Simulation summary

At the LDA level, Pb_Al in ZnCrAlS4 (Imma) (1 of 4 replaced) shows a total spin magnetic moment of the cell of 11.05 Bohr magnetons and a largest local spin magnetic moment μ_spin of 2.727 Bohr magnetons.

According to PBEsol, Sn_Sb in NaGeSb (P6_3mc) (1 of 8 replaced) (remark: doubtful) has a total spin magnetic moment of the cell of 0.141 Bohr magnetons and a largest local spin magnetic moment μ_spin of 0.012 Bohr magnetons.

At the mBEEF level, Te_I in Li2YO6I (R-3) (1 of 4 replaced) shows a total spin magnetic moment of the cell of 1 Bohr magnetons and a largest local spin magnetic moment μ_spin of 0.134 Bohr magnetons.

At the WC level, a neutral Cu-on-La antisite in SrLaCuTe3 (P-1) (36-atom cell) (remark: doubtful: the moment doesn't fit the electron count, so bands are partly filled on this k-mesh) shows a total spin magnetic moment of the cell of 0.864 Bohr magnetons and a largest local spin magnetic moment μ_spin of 0.192 Bohr magnetons.